Simulation summary

PtMoS2Te2 (space group P-6m2) by PBE+D3(BJ) → N(E) within ~0.2 eV of E_F 0.564 states/eV per atom
Mo3TlTe3 (space group P63/m) by HSE03 → computed energy gap 0.00 eV
Zr4CN3 (space group Cmmm, No. 65), +1% uniaxial strain along [001] by PET-OMAD-S (machine-learned potential) → average volume per atom 12.1 Å3/atom
hexagonal tripotassium antimonide, at 3 GPa by vdW-DF-cx (remark: without LO-TO splitting) → highest optical phonon frequency at Γ 169 1/cm
Ge3Sn3N8 (space group P-6) by PBE → formation energy from the elements 0.22 eV atom⁻¹
TaWMoP3 (space group P3m1, No. 156) by PET-OMAD-S (machine-learned potential) → bulk elastic modulus 218 GPa
ferroelectric orthorhombic hafnium dioxide by LDA (remark: doubtful: it includes the strain energy of another functional's geometry) → formation energy from the elements -3.96 eV atom⁻¹; vs experiment: HfO2 (monoclinic, P21/c): formation enthalpy -1144.7 kJ/mol, or -3.9547 eV/atom (298 K)
NbW (space group Cmmm, No. 65) by PBE → bulk elastic modulus 241 GPa
Sn3C2Ge (space group P3m1, No. 156) by rev-vdW-DF2 → formation energy from the elements 0.73 eV atom⁻¹
Ba2HfVO6 (space group P4/mmm, No. 123) by SevenNet-l3i5 (machine-learned potential) → average volume per atom 14.0 Å3/atom
lithium metaaluminate (LiAlO2) (space group P4mm, No. 99) by rev-vdW-DF2 → computed E_g^dir 1.763 eV
hafnium zirconate (HfZrO4) (space group P-4m2, No. 115), +1.2% biaxial strain in the (001) plane by PBEsol → cell length a 3.612 Å, lattice parameter c 5.130 Å, density 8.280 g cm⁻³, average nearest-neighbor distance ⟨d_NN⟩ 2.078 Å, smallest first-neighbour distance of oxygen 2.073 Å, maximum distance from O to its first-shell neighbors 2.084 Å